| Crystal | Space group | System | Functional | N↑ − N↓ in the atom's Voronoi cell [electrons] |
|---|---|---|---|---|
| diamond cubic elemental silicon | Fd-3m, No. 227 | pair made of interstitial nickel and substitutional aluminum, charge 0, spin 1/2, about Cs symmetry, nucleus: Si with 1 Ni at 2.32 Å and 4 Si at 2.35 to 2.45 Å, 2.32 Å from the atom with the most spin | r²SCAN on HSE06 geometries | 0.064 |
| 4H-carborundum | - | pair made of a carbon vacancy and titanium replacing silicon, 4H polytype, charge -1, spin 1/2, on the hexagonal site of C and the quasi-cubic site of Si, about Cs symmetry, nucleus: Si with 4 C at 1.85 to 1.89 Å, 3.12 Å from the atom with the most spin, mean of 2 alike | r²SCAN on HSE06 geometries | 0.007 |